Computed values

Fe + Xe system (two neutral atoms in free space), lowest-energy state found, ratio of the interatomic potential to the unscreened nuclear repulsion by scalar-relativistic r2SCAN (remark: not checked against measurements) → screening function φ(1.3 Å) 0.00298, screening function φ(1.4 Å) 0.00213, screening function φ(1.5 Å) 0.00153, screening function φ(1.6 Å) 0.00110, screening function φ(1.8 Å) 0.000575, screening function φ(2 Å) 0.000296